{"compound": "hexagonal zirconium nitride", "space_group": "P6_3/mmc, no. 194", "method": "rev-vdW-DF2", "DOS near EF (about ±0.2 eV) [states/eV per atom]": 0.273}